crystal  system  method  Pd–ligand Wiberg bond order (ring N donor)  lowest Pd–OH2 Wiberg bond index  largest Wiberg index between palladium and any aqua ligand
[Pd(C2H3N3)(H2O)3]2+ in water  square planar, singlet, ligand bound by 1 ring N, protonated at ring N; ligand, in any protonation state: 1,2,4-triazole  ωB97M-V/SMD//B3LYP-D4 with no outer waters  0.47  0.27  0.34